Relaxed structures from a DFT study of these cases:
- a 2-atom Ir cluster on bare monoclinic ZrO2(-111)
- a single Ir adatom on bare monoclinic ZrO2(-111)
- a 3-atom Ir cluster on bare monoclinic ZrO2(-111)
- a 4-atom Ir cluster on bare monoclinic ZrO2(-111)
- a 5-atom Ir cluster on bare monoclinic ZrO2(-111)
- a 6-atom Ir cluster on bare monoclinic ZrO2(-111)

They can include metastable forms and reference structures, such as a clean host or a free molecule. Learned potentials proposed many of the starting structures, and made any amorphous part.

A slab (Ir3O72Zr36, net moment 1 μB), relaxed in PBEsol with the first 36 atoms held:
111
Lattice="11.9703 0 0 -4.9808 11.1149 0 0 0 27.3" pbc="T T F"
O 8.003 3.232 2
O 2.352 6.937 2
O -3.298 10.642 2
O 10.682 0.442 2.446
O 5.032 4.147 2.446
O -0.619 7.852 2.446
O 4.436 0.532 2.537
O -1.214 4.237 2.537
O 5.106 7.942 2.537
O 8.232 0.659 2.926
Zr 9.528 2.347 2.899
O 2.582 4.364 2.926
Zr 3.877 6.052 2.899
O -3.069 8.069 2.926
Zr -1.773 9.757 2.899
O 1.8 2.027 3.142
O 8.12 5.732 3.142
O 2.47 9.437 3.142
Zr 3.832 2.599 3.155
Zr -1.819 6.304 3.155
Zr 4.501 10.009 3.155
Zr 6.307 0.128 3.431
Zr 0.589 0.353 3.428
Zr 0.657 3.833 3.431
Zr 6.909 4.058 3.428
Zr 6.976 7.538 3.431
Zr 1.258 7.762 3.428
O 5.876 2.143 3.948
O 0.226 5.848 3.948
O 6.546 9.553 3.948
O -0.562 2.257 4.149
O 5.758 5.962 4.149
O 0.108 9.667 4.149
O 8.593 3.098 4.498
O 2.943 6.803 4.498
O -2.708 10.508 4.498
O 3.779 2.951 5.135
O -1.878 6.659 5.135
O 4.435 10.366 5.122
O 6.692 0.221 5.502
O 1.042 3.919 5.501
O 7.354 7.601 5.513
O 0.239 0.315 5.721
O 6.577 4.019 5.724
O 0.911 7.706 5.73
Zr 5.541 2.059 6.035
Zr -0.117 5.766 6.037
Zr 6.204 9.48 6.055
O 4.254 0.477 6.19
O -1.407 4.175 6.168
O 4.924 7.864 6.238
Zr -0.278 2.295 6.283
Zr 6.039 5.998 6.295
Zr 0.402 9.71 6.276
Zr 8.616 3.613 6.493
Zr 2.952 7.303 6.501
Zr -2.693 11.006 6.494
O 9.746 1.746 6.624
O 4.066 5.425 6.553
O -1.538 9.133 6.596
Zr 2.805 3.843 6.74
Zr 8.458 0.128 6.757
Zr -2.843 7.561 6.75
O 1.788 1.893 7.043
O 8.092 5.604 7.107
O 2.437 9.298 7.057
O -3.968 9.394 7.222
O 7.305 2.002 7.284
O 1.63 5.66 7.294
O 5.156 10.336 7.598
O 4.595 2.979 7.656
O -1.084 6.627 7.664
O -0.192 2.925 8.293
O 0.436 10.253 8.287
O 5.986 6.305 8.355
O 8.916 3.679 8.643
O 3.207 7.308 8.622
O -2.333 11.09 8.632
O -3.183 7.465 8.838
O 8.102 0.064 8.867
O 2.486 3.74 8.852
O 0.117 0.223 9.111
Zr 1.537 1.798 9.264
Zr 7.789 5.558 9.324
Zr 2.069 9.237 9.334
Zr 7.685 2.096 9.356
Zr 1.991 5.732 9.369
O 6.335 8.834 9.431
Zr -3.557 9.511 9.377
Zr 4.547 3.311 9.632
Zr -1.145 7.003 9.639
O 0.877 7.536 9.623
Zr 5.13 10.682 9.643
O 6.59 3.934 9.805
O 5.778 1.568 9.853
Zr -1.215 3.494 9.866
Zr 4.981 7.217 9.86
Zr -0.502 10.966 9.896
O 0.143 5.153 10.011
O -1.607 9.039 10.124
O 9.511 1.729 10.233
O 3.365 1.786 10.324
O -2.338 5.439 10.322
O 3.884 5.384 10.285
O 3.932 9.09 10.286
O 0.215 2.26 10.815
O 6.776 6.704 10.848
O 1.021 10.07 10.777
Ir 0.282 0.177 11.206
Ir 6.878 8.679 11.407
Ir 7.345 10.041 13.227

A slab (Ir3O72Zr36, net moment 1 μB), relaxed in rev-vdW-DF2 with the first 36 atoms held:
111
Lattice="11.9703 0 0 -4.9808 11.1149 0 0 0 27.3" pbc="T T F"
O 8.003 3.232 2
O 2.352 6.937 2
O -3.298 10.642 2
O 10.682 0.442 2.446
O 5.032 4.147 2.446
O -0.619 7.852 2.446
O 4.436 0.532 2.537
O -1.214 4.237 2.537
O 5.106 7.942 2.537
O 8.232 0.659 2.926
Zr 9.528 2.347 2.899
O 2.582 4.364 2.926
Zr 3.877 6.052 2.899
O -3.069 8.069 2.926
Zr -1.773 9.757 2.899
O 1.8 2.027 3.142
O 8.12 5.732 3.142
O 2.47 9.437 3.142
Zr 3.832 2.599 3.155
Zr -1.819 6.304 3.155
Zr 4.501 10.009 3.155
Zr 6.307 0.128 3.431
Zr 0.589 0.353 3.428
Zr 0.657 3.833 3.431
Zr 6.909 4.058 3.428
Zr 6.976 7.538 3.431
Zr 1.258 7.762 3.428
O 5.876 2.143 3.948
O 0.226 5.848 3.948
O 6.546 9.553 3.948
O -0.562 2.257 4.149
O 5.758 5.962 4.149
O 0.108 9.667 4.149
O 8.593 3.098 4.498
O 2.943 6.803 4.498
O -2.708 10.508 4.498
O 4.435 10.375 5.136
O 3.776 2.957 5.15
O -1.88 6.666 5.151
O 6.699 0.224 5.518
O 1.05 3.922 5.516
O 7.361 7.603 5.528
O 0.236 0.314 5.744
O 6.572 4.018 5.745
O 0.906 7.706 5.753
Zr 5.543 2.066 6.058
Zr -0.116 5.772 6.06
Zr 6.206 9.484 6.076
O 4.251 0.478 6.207
O -1.409 4.175 6.181
O 4.922 7.864 6.247
Zr -0.275 2.298 6.31
Zr 6.04 5.999 6.319
Zr 0.402 9.713 6.304
Zr 8.616 3.61 6.516
Zr 2.952 7.3 6.523
Zr -2.695 11.003 6.517
O 4.068 5.422 6.579
O -1.539 9.129 6.626
O 9.75 1.739 6.658
Zr 8.457 0.119 6.784
Zr 2.804 3.836 6.771
Zr -2.846 7.551 6.782
O 1.788 1.892 7.075
O 8.094 5.602 7.134
O 2.439 9.296 7.086
O 7.299 2 7.322
O 1.626 5.659 7.334
O -3.979 9.39 7.265
O 5.156 10.31 7.644
O 4.599 2.969 7.702
O -1.082 6.612 7.712
O -0.195 2.935 8.336
O 0.433 10.251 8.333
O 5.987 6.318 8.395
O 8.923 3.68 8.681
O 3.227 7.309 8.658
O -2.328 11.093 8.67
O 8.102 0.063 8.911
O 2.489 3.741 8.901
O -3.182 7.462 8.888
O 0.104 0.233 9.158
Zr 1.533 1.8 9.322
Zr 7.685 2.095 9.407
Zr 7.796 5.556 9.379
Zr 1.992 5.732 9.423
Zr 2.076 9.244 9.39
Zr -3.559 9.517 9.433
O 6.349 8.834 9.544
Zr 4.545 3.308 9.694
Zr -1.145 7.004 9.701
O 0.881 7.542 9.665
Zr 5.13 10.694 9.698
O 5.779 1.561 9.909
Zr -1.207 3.496 9.935
O 6.588 3.935 9.86
Zr 4.981 7.215 9.92
Zr -0.506 10.962 9.963
O 0.149 5.158 10.085
O -1.605 9.04 10.199
O 9.51 1.722 10.305
O 3.359 1.784 10.406
O -2.343 5.436 10.403
O 3.881 5.387 10.363
O 3.937 9.091 10.367
O 1.033 10.072 10.848
O 0.232 2.279 10.882
O 6.776 6.669 10.921
Ir 0.307 0.146 11.283
Ir 6.956 8.635 11.536
Ir 7.474 10.007 13.334

A slab (Ir4O72Zr36, net moment 2 μB), relaxed in r2SCAN+rVV10 with the first 36 atoms held:
112
Lattice="11.9703 0 0 -4.9808 11.1149 0 0 0 27.3" pbc="T T F"
O 8.003 3.232 2
O 2.352 6.937 2
O -3.298 10.642 2
O 10.682 0.442 2.446
O 5.032 4.147 2.446
O -0.619 7.852 2.446
O 4.436 0.532 2.537
O -1.214 4.237 2.537
O 5.106 7.942 2.537
O 8.232 0.659 2.926
Zr 9.528 2.347 2.899
O 2.582 4.364 2.926
Zr 3.877 6.052 2.899
O -3.069 8.069 2.926
Zr -1.773 9.757 2.899
O 1.8 2.027 3.142
O 8.12 5.732 3.142
O 2.47 9.437 3.142
Zr 3.832 2.599 3.155
Zr -1.819 6.304 3.155
Zr 4.501 10.009 3.155
Zr 6.307 0.128 3.431
Zr 0.589 0.353 3.428
Zr 0.657 3.833 3.431
Zr 6.909 4.058 3.428
Zr 6.976 7.538 3.431
Zr 1.258 7.762 3.428
O 5.876 2.143 3.948
O 0.226 5.848 3.948
O 6.546 9.553 3.948
O -0.562 2.257 4.149
O 5.758 5.962 4.149
O 0.108 9.667 4.149
O 8.593 3.098 4.498
O 2.943 6.803 4.498
O -2.708 10.508 4.498
O 3.777 2.948 5.144
O -1.896 6.66 5.117
O 4.443 10.348 5.14
O 6.697 0.209 5.516
O 1.038 3.881 5.514
O 7.349 7.632 5.505
O 0.259 0.313 5.731
O 6.567 4.009 5.738
O 0.908 7.724 5.728
Zr 6.208 9.477 6.045
Zr 5.543 2.077 6.052
Zr -0.114 5.78 6.069
O 4.262 0.474 6.203
Zr -0.28 2.289 6.294
O -1.389 4.167 6.254
Zr 6.054 6.004 6.313
O 4.934 7.883 6.261
Zr 0.393 9.693 6.292
Zr 8.612 3.614 6.511
Zr 2.965 7.271 6.521
Zr -2.668 11.013 6.487
O 9.718 1.728 6.556
O 4.113 5.415 6.57
O -1.562 9.166 6.6
Zr 8.455 0.14 6.748
Zr -2.859 7.544 6.739
Zr 2.813 3.86 6.762
O 1.802 1.889 7.103
O 8.09 5.606 7.081
O 2.468 9.276 7.073
O 1.681 5.675 7.205
O 7.296 1.987 7.307
O -3.999 9.408 7.303
O -1.174 6.714 7.569
O 4.59 2.941 7.692
O 5.269 10.412 7.653
O 0.458 10.266 8.338
O -0.288 2.59 8.359
O 6.028 6.436 8.362
O 8.924 3.622 8.657
O 3.266 7.274 8.695
O -2.365 11.068 8.652
O 8.113 0.038 8.838
O 2.501 3.783 8.865
O -3.191 7.468 8.877
O -0.1 5.157 9.226
O 0.766 7.6 9.2
Zr 1.504 1.78 9.274
Zr 2.165 9.148 9.265
Zr 7.69 2.035 9.387
Zr 7.714 5.563 9.413
Zr 1.853 5.754 9.446
Zr -3.617 9.477 9.38
Zr -1.177 7.002 9.609
Zr 5.21 10.748 9.628
O 0.291 0.179 9.749
Zr 4.554 3.272 9.685
O 6.575 3.834 9.702
Zr -1.26 3.588 9.847
O 6.439 8.961 9.852
Zr -0.527 10.933 9.906
O 5.786 1.482 9.968
Zr 5.103 7.281 9.982
O 3.32 1.712 10.348
O 9.553 1.657 10.279
O -1.724 9.118 10.259
O 4.02 9.224 10.285
O 4.153 5.268 10.446
O -2.34 5.431 10.381
O 6.707 6.432 10.838
O 0.372 2.654 10.896
O 1.067 9.973 10.917
Ir 1.137 4.226 11.714
Ir 2.912 6.158 11.855
Ir 1.698 8.394 11.973
Ir 0.571 6.377 12.41

A slab (Ir4O72Zr36, net moment 2 μB), relaxed in r2SCAN+rVV10 with the first 36 atoms held:
112
Lattice="11.9703 0 0 -4.9808 11.1149 0 0 0 27.3" pbc="T T F"
O 8.003 3.232 2
O 2.352 6.937 2
O -3.298 10.642 2
O 10.682 0.442 2.446
O 5.032 4.147 2.446
O -0.619 7.852 2.446
O 4.436 0.532 2.537
O -1.214 4.237 2.537
O 5.106 7.942 2.537
O 8.232 0.659 2.926
Zr 9.528 2.347 2.899
O 2.582 4.364 2.926
Zr 3.877 6.052 2.899
O -3.069 8.069 2.926
Zr -1.773 9.757 2.899
O 1.8 2.027 3.142
O 8.12 5.732 3.142
O 2.47 9.437 3.142
Zr 3.832 2.599 3.155
Zr -1.819 6.304 3.155
Zr 4.501 10.009 3.155
Zr 6.307 0.128 3.431
Zr 0.589 0.353 3.428
Zr 0.657 3.833 3.431
Zr 6.909 4.058 3.428
Zr 6.976 7.538 3.431
Zr 1.258 7.762 3.428
O 5.876 2.143 3.948
O 0.226 5.848 3.948
O 6.546 9.553 3.948
O -0.562 2.257 4.149
O 5.758 5.962 4.149
O 0.108 9.667 4.149
O 8.593 3.098 4.498
O 2.943 6.803 4.498
O -2.708 10.508 4.498
O 3.774 2.952 5.142
O -1.885 6.667 5.127
O 4.448 10.357 5.139
O 6.697 0.213 5.507
O 1.038 3.885 5.514
O 7.364 7.634 5.512
O 0.259 0.315 5.734
O 6.561 4.006 5.744
O 0.908 7.73 5.728
Zr 5.546 2.067 6.044
Zr 6.219 9.479 6.047
Zr -0.115 5.781 6.058
O 4.249 0.472 6.18
O -1.388 4.166 6.249
O 4.934 7.887 6.22
Zr -0.279 2.289 6.304
Zr 6.05 6.008 6.316
Zr 0.388 9.703 6.292
Zr 8.608 3.611 6.511
Zr 2.97 7.3 6.496
Zr -2.676 11.028 6.513
O 9.718 1.726 6.557
O 4.104 5.419 6.601
O -1.556 9.154 6.632
Zr 8.459 0.14 6.74
Zr 2.806 3.84 6.757
Zr -2.848 7.534 6.761
O 1.776 1.901 7.132
O 8.092 5.603 7.071
O 2.464 9.3 7.06
O 1.675 5.687 7.197
O 7.284 1.966 7.304
O -3.999 9.41 7.304
O -1.152 6.644 7.623
O 4.577 2.909 7.682
O 5.273 10.405 7.664
O 6.045 6.469 8.347
O 0.479 10.318 8.315
O -0.335 2.602 8.373
O 8.871 3.608 8.635
O 3.309 7.367 8.65
O -2.376 11.062 8.666
O 8.138 0.047 8.853
O 2.491 3.777 8.87
O -3.202 7.467 8.882
O 0.78 7.653 9.205
Zr 2.213 9.224 9.279
Zr 1.445 1.88 9.396
Zr 7.663 2.035 9.385
Zr 7.688 5.552 9.39
Zr 2.031 5.805 9.36
Zr -3.621 9.496 9.381
O 0.009 5.156 9.475
Zr 5.225 10.742 9.645
Zr 4.539 3.232 9.662
O 6.554 3.815 9.708
Zr -1.208 6.987 9.661
O 0.282 0.221 9.833
Zr -1.323 3.518 9.889
O 6.435 8.979 9.852
Zr -0.543 10.891 9.896
O 5.792 1.433 9.997
Zr 5.105 7.29 10.002
O 4.176 5.27 10.235
O 9.54 1.683 10.311
O -2.375 5.396 10.34
O -1.774 9.096 10.271
O 4.025 9.246 10.342
O 3.31 1.712 10.366
O 6.702 6.426 10.837
O 0.415 2.968 10.874
O 0.903 9.716 10.865
Ir 1.065 7.649 11.35
Ir 0.572 5.095 11.518
Ir 2.992 6.005 11.794
Ir 1.208 6.419 13.449

A slab (Ir4O72Zr36, net moment 2 μB), relaxed in r2SCAN+rVV10 with the first 36 atoms held:
112
Lattice="11.9703 0 0 -4.9808 11.1149 0 0 0 27.3" pbc="T T F"
O 8.003 3.232 2
O 2.352 6.937 2
O -3.298 10.642 2
O 10.682 0.442 2.446
O 5.032 4.147 2.446
O -0.619 7.852 2.446
O 4.436 0.532 2.537
O -1.214 4.237 2.537
O 5.106 7.942 2.537
O 8.232 0.659 2.926
Zr 9.528 2.347 2.899
O 2.582 4.364 2.926
Zr 3.877 6.052 2.899
O -3.069 8.069 2.926
Zr -1.773 9.757 2.899
O 1.8 2.027 3.142
O 8.12 5.732 3.142
O 2.47 9.437 3.142
Zr 3.832 2.599 3.155
Zr -1.819 6.304 3.155
Zr 4.501 10.009 3.155
Zr 6.307 0.128 3.431
Zr 0.589 0.353 3.428
Zr 0.657 3.833 3.431
Zr 6.909 4.058 3.428
Zr 6.976 7.538 3.431
Zr 1.258 7.762 3.428
O 5.876 2.143 3.948
O 0.226 5.848 3.948
O 6.546 9.553 3.948
O -0.562 2.257 4.149
O 5.758 5.962 4.149
O 0.108 9.667 4.149
O 8.593 3.098 4.498
O 2.943 6.803 4.498
O -2.708 10.508 4.498
O 3.775 2.942 5.143
O -1.875 6.653 5.148
O 4.421 10.364 5.113
O 6.679 0.227 5.501
O 1.052 3.908 5.512
O 7.36 7.575 5.518
O 0.241 0.322 5.727
O 6.588 4.031 5.732
O 0.913 7.705 5.741
Zr 5.542 2.074 6.045
Zr -0.101 5.772 6.053
Zr 6.195 9.486 6.064
O -1.39 4.181 6.188
O 4.268 0.48 6.254
Zr -0.276 2.287 6.296
Zr 6.043 5.994 6.307
O 4.933 7.868 6.268
Zr 0.405 9.706 6.3
Zr 8.635 3.62 6.498
O 4.066 5.427 6.547
Zr 2.957 7.309 6.508
Zr -2.678 10.988 6.508
O 9.736 1.773 6.608
O -1.533 9.117 6.572
Zr 8.44 0.148 6.734
Zr 2.807 3.837 6.754
Zr -2.825 7.551 6.77
O 1.801 1.869 7.084
O 2.441 9.309 7.063
O 8.122 5.61 7.152
O -3.964 9.381 7.169
O 7.299 2.015 7.296
O 1.643 5.663 7.312
O 5.15 10.448 7.551
O 4.613 3.014 7.667
O -1.056 6.618 7.7
O -0.194 2.888 8.329
O 0.381 10.143 8.341
O 6.015 6.24 8.388
O 3.246 7.307 8.625
O 8.921 3.666 8.666
O -2.384 10.977 8.679
O 8.082 0.06 8.855
O 2.478 3.722 8.866
O -3.123 7.501 8.906
O 0.048 0.233 9.178
O 6.19 8.851 9.154
Zr 1.538 1.759 9.304
Zr 7.816 5.533 9.348
Zr 7.675 2.089 9.376
Zr 2.041 5.722 9.397
Zr 2.045 9.252 9.383
Zr -3.824 9.473 9.354
Zr 4.549 3.337 9.648
Zr 5.079 10.679 9.607
Zr -1.071 6.913 9.702
O 0.945 7.497 9.709
O 5.759 1.57 9.821
Zr 5.027 7.301 9.82
Zr -1.196 3.442 9.919
O 6.621 3.929 9.873
O 0.163 5.115 10.031
Zr -0.526 10.986 9.96
O 9.51 1.692 10.262
O 3.361 1.8 10.327
O 3.907 5.37 10.289
O -2.332 5.394 10.382
O 3.94 9.11 10.352
O -1.23 8.898 10.456
O 1.105 10.181 10.812
O 0.235 2.214 10.869
O 6.715 6.751 10.934
Ir 0.331 0.075 11.318
Ir -2.594 9.574 11.701
Ir 7.146 8.521 11.802
Ir -4.246 10.143 13.475

A slab (Ir4O72Zr36, net moment 2 μB), relaxed in r2SCAN+rVV10 with the first 36 atoms held:
112
Lattice="11.9703 0 0 -4.9808 11.1149 0 0 0 27.3" pbc="T T F"
O 8.003 3.232 2
O 2.352 6.937 2
O -3.298 10.642 2
O 10.682 0.442 2.446
O 5.032 4.147 2.446
O -0.619 7.852 2.446
O 4.436 0.532 2.537
O -1.214 4.237 2.537
O 5.106 7.942 2.537
O 8.232 0.659 2.926
Zr 9.528 2.347 2.899
O 2.582 4.364 2.926
Zr 3.877 6.052 2.899
O -3.069 8.069 2.926
Zr -1.773 9.757 2.899
O 1.8 2.027 3.142
O 8.12 5.732 3.142
O 2.47 9.437 3.142
Zr 3.832 2.599 3.155
Zr -1.819 6.304 3.155
Zr 4.501 10.009 3.155
Zr 6.307 0.128 3.431
Zr 0.589 0.353 3.428
Zr 0.657 3.833 3.431
Zr 6.909 4.058 3.428
Zr 6.976 7.538 3.431
Zr 1.258 7.762 3.428
O 5.876 2.143 3.948
O 0.226 5.848 3.948
O 6.546 9.553 3.948
O -0.562 2.257 4.149
O 5.758 5.962 4.149
O 0.108 9.667 4.149
O 8.593 3.098 4.498
O 2.943 6.803 4.498
O -2.708 10.508 4.498
O 3.771 2.944 5.148
O -1.867 6.651 5.143
O 4.417 10.371 5.104
O 6.677 0.229 5.504
O 1.052 3.916 5.523
O 7.357 7.575 5.513
O 0.243 0.329 5.723
O 6.578 4.021 5.731
O 0.919 7.708 5.742
Zr 5.535 2.073 6.049
Zr -0.097 5.779 6.059
Zr 6.202 9.484 6.067
O 4.266 0.478 6.248
O -1.388 4.181 6.2
O 4.932 7.864 6.25
Zr -0.276 2.288 6.303
Zr 6.042 5.991 6.302
Zr 0.405 9.706 6.302
Zr 8.632 3.615 6.491
Zr 2.966 7.316 6.516
Zr -2.685 10.994 6.509
O 9.74 1.769 6.626
O 4.067 5.43 6.564
O -1.525 9.12 6.581
Zr 8.438 0.14 6.729
Zr -2.833 7.559 6.746
Zr 2.806 3.843 6.767
O 1.791 1.881 7.095
O 8.12 5.598 7.109
O 2.44 9.31 7.074
O -3.949 9.384 7.159
O 7.298 2.014 7.307
O 1.654 5.685 7.328
O 5.129 10.416 7.518
O 4.6 2.999 7.678
O -1.055 6.636 7.697
O -0.203 2.885 8.359
O 6.015 6.242 8.379
O 0.399 10.154 8.351
O 8.931 3.682 8.667
O 3.277 7.352 8.674
O -2.364 11.01 8.659
O -3.159 7.479 8.847
O 8.105 0.062 8.88
O 2.465 3.726 8.878
O 0.116 0.201 9.099
O 6.206 8.852 9.115
Zr 1.506 1.724 9.287
Zr 7.816 5.518 9.305
Zr 7.671 2.09 9.38
Zr 2.052 5.741 9.41
Zr 2.079 9.265 9.407
Zr -3.774 9.455 9.379
Zr 5.154 10.769 9.574
Zr 4.531 3.321 9.661
Zr -1.1 7.004 9.682
O 0.922 7.542 9.689
O 6.607 3.909 9.825
Zr 5.097 7.334 9.841
O 5.76 1.55 9.852
Zr -1.201 3.539 9.912
O 0.163 5.171 10.024
Zr -0.545 10.954 9.953
O 9.552 1.739 10.255
O 3.331 1.766 10.342
O 3.917 5.357 10.289
O -2.315 5.445 10.357
O -1.588 9 10.379
O 3.981 9.136 10.451
O 1.045 10.111 10.832
O 6.826 6.622 10.895
O 0.316 2.384 10.956
Ir 7.355 8.358 11.726
Ir -2.95 10.137 11.805
Ir 0.347 0.653 12.028
Ir 5.743 10.062 12.076

A slab (Ir4O72Zr36, net moment 2 μB), relaxed in r2SCAN+rVV10 with the first 36 atoms held:
112
Lattice="11.9703 0 0 -4.9808 11.1149 0 0 0 27.3" pbc="T T F"
O 8.003 3.232 2
O 2.352 6.937 2
O -3.298 10.642 2
O 10.682 0.442 2.446
O 5.032 4.147 2.446
O -0.619 7.852 2.446
O 4.436 0.532 2.537
O -1.214 4.237 2.537
O 5.106 7.942 2.537
O 8.232 0.659 2.926
Zr 9.528 2.347 2.899
O 2.582 4.364 2.926
Zr 3.877 6.052 2.899
O -3.069 8.069 2.926
Zr -1.773 9.757 2.899
O 1.8 2.027 3.142
O 8.12 5.732 3.142
O 2.47 9.437 3.142
Zr 3.832 2.599 3.155
Zr -1.819 6.304 3.155
Zr 4.501 10.009 3.155
Zr 6.307 0.128 3.431
Zr 0.589 0.353 3.428
Zr 0.657 3.833 3.431
Zr 6.909 4.058 3.428
Zr 6.976 7.538 3.431
Zr 1.258 7.762 3.428
O 5.876 2.143 3.948
O 0.226 5.848 3.948
O 6.546 9.553 3.948
O -0.562 2.257 4.149
O 5.758 5.962 4.149
O 0.108 9.667 4.149
O 8.593 3.098 4.498
O 2.943 6.803 4.498
O -2.708 10.508 4.498
O 3.78 2.954 5.14
O -1.876 6.662 5.142
O 4.438 10.378 5.127
O 6.696 0.225 5.513
O 1.048 3.92 5.508
O 7.358 7.591 5.516
O 0.238 0.321 5.73
O 6.579 4.022 5.734
O 0.91 7.711 5.746
Zr 5.549 2.068 6.048
Zr -0.105 5.772 6.047
Zr 6.206 9.486 6.061
O 4.261 0.48 6.21
O -1.403 4.177 6.172
O 4.928 7.87 6.235
Zr -0.279 2.294 6.295
Zr 6.04 5.997 6.303
Zr 0.4 9.715 6.317
Zr 8.626 3.618 6.508
Zr 2.957 7.316 6.51
Zr -2.683 11.008 6.498
O 9.749 1.742 6.642
O 4.071 5.43 6.563
O -1.543 9.127 6.609
Zr 2.808 3.845 6.742
Zr 8.456 0.123 6.762
Zr -2.843 7.551 6.757
O 1.794 1.893 7.061
O 8.097 5.605 7.129
O 2.443 9.306 7.071
O -3.974 9.393 7.204
O 7.303 2.004 7.302
O 1.635 5.67 7.306
O 5.162 10.327 7.628
O 4.603 2.989 7.668
O -1.075 6.608 7.684
O -0.188 2.922 8.314
O 0.407 10.203 8.34
O 5.995 6.338 8.371
O 3.231 7.31 8.633
O 8.928 3.664 8.661
O -2.337 11.082 8.651
O 8.1 0.069 8.884
O 2.491 3.753 8.858
O -3.162 7.48 8.868
O 0.103 0.244 9.177
Zr 1.546 1.812 9.287
Zr 7.68 2.094 9.379
Zr 7.786 5.579 9.37
Zr 2.012 5.738 9.388
Zr 2.042 9.263 9.385
Zr -3.595 9.518 9.375
O 6.345 8.868 9.53
Zr 4.556 3.335 9.649
Zr -1.109 6.946 9.663
O 0.907 7.524 9.685
Zr 5.113 10.706 9.667
O 6.599 3.944 9.821
O 5.773 1.581 9.869
Zr -1.212 3.485 9.896
Zr 4.989 7.228 9.883
O 0.151 5.142 10.017
Zr -0.538 11.001 10.001
O -1.459 8.982 10.173
O 9.52 1.708 10.271
O 3.36 1.836 10.347
O 3.894 5.395 10.316
O 3.945 9.102 10.33
O -2.337 5.416 10.363
O 1.057 10.13 10.834
O 0.243 2.29 10.854
O 6.756 6.688 10.877
Ir 0.334 0.207 11.307
Ir 6.929 8.703 11.538
Ir -2.607 9.667 11.804
Ir -4.467 10.095 13.389

A slab (Ir4O72Zr36, net moment 2 μB), relaxed in r2SCAN+rVV10 with the first 36 atoms held:
112
Lattice="11.9703 0 0 -4.9808 11.1149 0 0 0 27.3" pbc="T T F"
O 8.003 3.232 2
O 2.352 6.937 2
O -3.298 10.642 2
O 10.682 0.442 2.446
O 5.032 4.147 2.446
O -0.619 7.852 2.446
O 4.436 0.532 2.537
O -1.214 4.237 2.537
O 5.106 7.942 2.537
O 8.232 0.659 2.926
Zr 9.528 2.347 2.899
O 2.582 4.364 2.926
Zr 3.877 6.052 2.899
O -3.069 8.069 2.926
Zr -1.773 9.757 2.899
O 1.8 2.027 3.142
O 8.12 5.732 3.142
O 2.47 9.437 3.142
Zr 3.832 2.599 3.155
Zr -1.819 6.304 3.155
Zr 4.501 10.009 3.155
Zr 6.307 0.128 3.431
Zr 0.589 0.353 3.428
Zr 0.657 3.833 3.431
Zr 6.909 4.058 3.428
Zr 6.976 7.538 3.431
Zr 1.258 7.762 3.428
O 5.876 2.143 3.948
O 0.226 5.848 3.948
O 6.546 9.553 3.948
O -0.562 2.257 4.149
O 5.758 5.962 4.149
O 0.108 9.667 4.149
O 8.593 3.098 4.498
O 2.943 6.803 4.498
O -2.708 10.508 4.498
O 3.774 2.957 5.142
O -1.883 6.671 5.127
O 4.449 10.362 5.14
O 6.699 0.214 5.508
O 1.039 3.886 5.516
O 7.366 7.634 5.513
O 0.259 0.318 5.734
O 6.561 4.007 5.745
O 0.908 7.731 5.729
Zr 5.545 2.067 6.047
Zr 6.219 9.477 6.048
Zr -0.115 5.78 6.062
O 4.248 0.472 6.173
O -1.391 4.165 6.236
O 4.93 7.89 6.209
Zr -0.28 2.291 6.303
Zr 6.05 6.01 6.316
Zr 0.391 9.704 6.295
Zr 8.607 3.611 6.51
Zr 2.967 7.302 6.498
Zr -2.675 11.028 6.507
O 9.721 1.725 6.564
O 4.108 5.422 6.608
O -1.552 9.152 6.639
Zr 8.459 0.141 6.741
Zr 2.807 3.846 6.757
Zr -2.845 7.534 6.762
O 1.777 1.9 7.13
O 8.092 5.601 7.073
O 2.464 9.302 7.061
O 1.676 5.688 7.202
O 7.285 1.966 7.306
O -3.998 9.414 7.302
O -1.158 6.624 7.627
O 4.575 2.902 7.683
O 5.274 10.399 7.668
O 6.058 6.501 8.339
O 0.482 10.333 8.313
O -0.327 2.626 8.372
O 8.882 3.605 8.633
O 3.313 7.375 8.651
O -2.372 11.072 8.66
O 8.141 0.048 8.857
O 2.489 3.776 8.868
O -3.2 7.479 8.884
O 0.773 7.652 9.177
Zr 2.216 9.221 9.286
Zr 1.463 1.876 9.372
Zr 7.662 2.032 9.388
Zr 7.693 5.557 9.384
Zr 2.053 5.812 9.374
Zr -3.62 9.503 9.379
O 0.022 5.161 9.524
Zr 5.225 10.745 9.648
Zr 4.541 3.241 9.663
O 6.557 3.819 9.682
Zr -1.206 6.998 9.667
O 0.28 0.239 9.821
Zr -1.333 3.524 9.883
O 6.442 8.99 9.87
Zr -0.546 10.894 9.894
O 5.802 1.434 10.015
Zr 5.114 7.296 9.999
O 4.192 5.274 10.178
O 9.545 1.688 10.316
O -2.376 5.396 10.331
O -1.782 9.118 10.274
O 4.029 9.245 10.345
O 3.313 1.71 10.362
O 6.708 6.425 10.832
O 0.436 2.984 10.877
O 0.912 9.697 10.853
Ir 1.003 7.617 11.307
Ir 0.602 4.999 11.534
Ir 3.037 5.956 11.802
Ir 1.177 6.388 13.389
